First-principles data

When a free-standing (010) film of 6 cation layers cut from polar orthorhombic (Pca21) Hf0.5Zr0.5O2 (polar axis c, Hf and Zr in alternate planes, with 2 × (O added as a peroxide) on each face per 27 Å² cell) is calculated with r²SCAN+rVV10 (remark: not checked against measurements; the k-mesh can miss a band edge), the electron affinity from the bulk CBM, averaged over both surfaces is 4.83 eV.